Zr_Mo–H_ad complex in free-standing monolayer 2H-MoS2 by HSE06 (remark: the same atoms are lower as another defect; not checked against measurements) → formation energy when neutral (from hcp Zr, H2 gas and bcc Mo) -0.12 eV
Mo_Se in free-standing monolayer 2H-WSe2 by r2SCAN+rVV10 (remark: not checked against measurements) → formation energy when neutral (from bcc Mo and solid Se) 5.23 eV
P substituting for S in free-standing monolayer 1T-SnS2 by HSE06 (remark: not checked against measurements) → formation energy when neutral (from black P and α-S) 2.35 eV
O-for-S substitution in a freestanding monolayer of GaS by HSE06 (remark: a lower bound, as the guest's own compounds aren't counted; not checked against measurements) → formation energy of the neutral defect under Ga-rich conditions, with μ_O referenced to O2 gas -2.68 eV, formation energy of the neutral defect under S-rich conditions, with μ_O referenced to O2 gas -1.14 eV
an adatom of Au on free-standing monolayer SnSe (puckered) by rev-vdW-DF2 (remark: not checked against measurements) → neutral defect formation energy referenced to fcc Au 1.70 eV
substitutional OH at the Se site in a freestanding InSe monolayer by rev-vdW-DF2 (remark: a lower bound, as the guest's own compounds aren't counted; not checked against measurements) → formation energy of the neutral defect under In-rich conditions, with O from O2 gas and H from H2 gas -1.90 eV, formation energy of the neutral defect under Se-rich conditions, with O from O2 gas and H from H2 gas -1.01 eV
Cs_ad on free-standing ML 2H-WS2 by rev-vdW-DF2 (remark: depends on the cell's size; not checked against measurements) → formation energy of the neutral defect relative to bulk bcc Cs -0.88 eV
free-standing hexagonal BN monolayer with one N atom replaced by CH3 by HSE06 (remark: the same atoms are lower as another defect; depends on the cell's size; not checked against measurements) → formation energy when neutral (from graphite, H2 gas and N2 gas) 3.42 eV
Mo adatom, S side, on free-standing monolayer Janus 2H-MoSSe by HSE06 (remark: the same atoms are lower as another defect; not checked against measurements) → formation energy of the neutral defect relative to bulk bcc Mo 4.35 eV
Se site substituted by OH in free-standing 2D 1T-ZrSe2 by rev-vdW-DF2 (remark: depends on the cell's size; not checked against measurements) → formation energy when neutral (from O2 gas, H2 gas and solid Se) -2.30 eV
an adatom of Pd on free-standing monolayer 2H-MoSe2 by HSE06 (remark: a hybrid suits the metal reservoir poorly; not checked against measurements) → neutral defect formation energy referenced to fcc Pd 1.43 eV
In-for-Ga substitution in a freestanding monolayer of GaSe by rev-vdW-DF2 (remark: a lower bound, as the guest's own compounds aren't counted; not checked against measurements) → neutral defect formation energy under Ga-rich conditions, with μ_In referenced to solid In 0.27 eV, neutral defect formation energy under Se-rich conditions, with μ_In referenced to solid In -0.79 eV
Pt substituting for S in free-standing monolayer 1T-PtS2 by r2SCAN+rVV10 (remark: depends on the cell's size; not checked against measurements) → formation energy when neutral (from fcc Pt and α-S) 2.13 eV, ΔE_f, neutral charge state, Pt-rich conditions 1.58 eV, ΔE_f, neutral charge state, S-rich conditions 3.23 eV
N-for-Si substitution in a freestanding monolayer of WSi2N4 by rev-vdW-DF2 (remark: not checked against measurements) → formation energy when neutral (from N2 gas and diamond-structure Si) 8.90 eV
single-atom Ni adsorbate on free-standing penta-PdSe2 monolayer by HSE06 (remark: depends on the cell's size; a hybrid suits the metal reservoir poorly; not checked against measurements) → neutral defect formation energy referenced to fcc Ni 0.70 eV
H substituting for Se in free-standing monolayer 1T-SnSe2 by r2SCAN+rVV10 (remark: depends on the cell's size; a lower bound, as the guest's own compounds aren't counted; not checked against measurements) → formation energy of the neutral defect under Sn-rich conditions, with μ_H referenced to H2 gas 1.13 eV, formation energy of the neutral defect under Se-rich conditions, with μ_H referenced to H2 gas 1.68 eV
Br-for-Te substitution in a freestanding monolayer of GaTe by HSE06 (remark: not checked against measurements) → neutral-defect formation energy with μ_Br and μ_Te from solid Br and solid Te 0.83 eV
Ni-for-Pd substitution in suspended single-layer penta-PdS2 by r2SCAN+rVV10 (remark: a lower bound, as the guest's own compounds aren't counted; not checked against measurements) → formation energy in charge state 0, S-rich conditions, with Ni in equilibrium with fcc Ni -0.56 eV, formation energy in charge state 0, Pd-rich conditions, with Ni in equilibrium with fcc Ni 0.08 eV
Cl on Se's site in free-standing monolayer 1T-HfSe2 by r2SCAN+rVV10 (remark: depends on the cell's size; a lower bound, as the guest's own compounds aren't counted; not checked against measurements) → formation energy of the neutral defect under Hf-rich conditions, with μ_Cl referenced to Cl2 gas -2.77 eV, formation energy of the neutral defect under Se-rich conditions, with μ_Cl referenced to Cl2 gas -0.57 eV
Co substituting for Pt in free-standing monolayer 1T-PtSe2 by rev-vdW-DF2 (remark: its spin or shape changed in this method; not checked against measurements) → formation energy when neutral (from hcp Co and fcc Pt) 0.88 eV
Sn replacing one P atom in isolated phosphorene by rev-vdW-DF2 (remark: depends on the cell's size; not checked against measurements) → formation energy when neutral (from α-Sn and black P) 0.82 eV, formation energy when neutral (with P from the monolayer itself and the rest from the elements) 0.92 eV
adsorbed Au adatom on a free-standing single puckered layer of SnS by r2SCAN+rVV10 (remark: not checked against measurements) → neutral defect formation energy referenced to fcc Au 1.91 eV
V_Mo–Vac_Te defect complex in free-standing monolayer 2H-MoTe2 by r2SCAN+rVV10 (remark: a lower bound, as the guest's own compounds aren't counted; not checked against measurements) → ΔE_f, neutral charge state, Mo-rich, V supplied by bcc V 2.20 eV, ΔE_f, neutral charge state, Te-rich, V supplied by bcc V 1.87 eV
an adatom of Cl on free-standing monolayer antimonene (buckled honeycomb) by rev-vdW-DF2 (remark: not checked against measurements) → defect formation energy in the neutral charge state, with the chemical potential set by Cl2 gas -0.77 eV